Mg2Au2SbAs (Pm) by r2SCAN -> distance between the nearest gold and arsenic atoms 2.69 Å, distance between the nearest magnesium and gold atoms 2.69 Å, distance between the nearest gold and antimony atoms 2.77 Å
Y5Zn2Sb (I4/mcm) by r2SCAN -> distance between the nearest yttrium and zinc atoms 3.00 Å, distance between the nearest yttrium and antimony atoms 3.21 Å
BaPbI4 (C2/m) by r2SCAN+rVV10 -> distance between the nearest lead and iodine atoms 3.22 Å, distance between the nearest barium and iodine atoms 3.41 Å
FePt4 (R-3m) by r2SCAN -> distance between the nearest iron and platinum atoms 2.62 Å, smallest platinum–platinum separation d_min 2.75 Å
C14 Laves phase CsNa2 (P63/mmc) by r2SCAN -> smallest sodium–sodium separation d_min 3.86 Å, distance between the nearest cesium and sodium atoms 4.61 Å
Rb2GaNpS5 (Cmc2_1) by r2SCAN+rVV10 -> distance between the nearest gallium and sulfur atoms 2.13 Å, distance between the nearest neptunium and sulfur atoms 2.42 Å, distance between the nearest rubidium and sulfur atoms 3.20 Å
Ni2Pt5Si (Pbam) by r2SCAN -> distance between the nearest platinum and silicon atoms 2.46 Å, distance between the nearest nickel and platinum atoms 2.58 Å
PrPtF7 (P2_1/c) by r2SCAN -> distance between the nearest platinum and fluorine atoms 1.94 Å, distance between the nearest praseodymium and fluorine atoms 2.29 Å